Compound & Space group & Functional & Remark & Formation energy [eV per atom] \\
\hline
NiAu8In5 & Amm2 & SOGGA & - & -0.10 \\
Sc4In3Ge & Pmm2 & MACE-MPA-0 (machine-learned potential) & - & -0.43 \\
NbCr3Al2C2 & P3m1 & LDA & - & -0.27 \\
In5P4As & R-3m & MACE-MPA-0 (machine-learned potential) & - & 0.00 \\
Ba2SrCaTe4 & P2/m & PBEsol & - & -1.73 \\
Hf3NbO8 & Cmmm & r2SCAN & - & -3.41 \\
Ta2MoCo8Ni & P3m1 & r2SCAN & - & -0.02 \\
Ba2SrTi3O9 & Pm & SevenNet-0 (machine-learned potential) & - & -3.15 \\
Hg3Zn5S6Te2 & P3m1 & MACE-MPA-0 (machine-learned potential) & - & -0.44 \\
Hf2O & P-3m1 & r²SCAN+rVV10 & - & -1.97 \\
CrNb2CN2 & P-3m1 & PBEsol & - & -0.81 \\
WMoO6 & Cmmm & PBEsol & - & -2.07 \\
Cd6S2Se3Te & Cm & PBEsol & - & -0.53 \\
Mg2HgZn2S5 & I-4m2 & HSE06 & doubtful: it includes the strain energy of another functional's geometry & -1.03 \\
Nb3SeS & Cmcm & BEEF-vdW & - & -0.68 \\
Ti3Nb3CN5 & P3m1 & PBEsol & - & -1.45 \\
SrInAlS4 & P4/nbm & PET-OMat-S (machine-learned potential) & - & -1.27 \\
Au4Cu & I4/mmm & PBEsol & - & -0.03 \\
Ti2SnPtSe8 & P2/m & r²SCAN+D3(BJ) & - & -0.79 \\
NaTi2O4 & Imm2 & r2SCAN & - & -2.96 \\
La2Ni2Au3 & C2/m & r2SCAN & - & -0.60 \\
ε-nickel nitride & - & HSE06 & - & 0.11 \\
zeta-Ti4N3 & - & PET-MAD-S 1.6 (machine-learned potential) & - & -1.79 \\
K4In4Po3Te & Cm & r2SCAN & - & -0.75 \\
Ag3NO4 & P-43m & AM05 & - & 0.04 \\
Mg2GaBiO6 & R3 & PBEsol+D3(BJ) & - & -1.97 \\
C12H16CdN2S8 & C2/m & HSE06+D3(BJ) & doubtful: it includes the strain energy of another functional's geometry & -0.04 \\
Ti6PdSn & P3 & r2SCAN & - & -0.36 \\
Ru4LiGaGe2 & P4/mmm & PET-OMat-S (machine-learned potential) & - & -0.19 \\
Cu3BiSe4 & C2/m & r2SCAN & - & -0.17 \\
C10H8ClNO2S & P-1 & rVV10 & - & -0.15 \\
W3Ta2TiAl2 & Pm & PET-OMat-S (machine-learned potential) & - & -0.13 \\